Simulation summary

- Sc3ZnC (Pm-3m): r²SCAN solar absorptivity of a planar surface 55 %, −ε′/ε″ (633 nm) 0.00, 633 nm reflectivity 40 %